compound  space group  theory  remark  formation energy from the elements [eV per atom]
NbTaN2  Pmma, #51  SevenNet-l3i5 (machine-learned potential)  -  -1.09
SnPbSr2F8  P4mm, #99  PBE+D3(BJ)  -  -3.08
Mg3CdS3Se  P3m1, #156  DFT-PBEsol  -  -1.17
Ge2Y2Te5  P-3m1  PET-OMat-S (machine-learned potential)  doubtful: it includes the strain energy of another functional's geometry  -0.76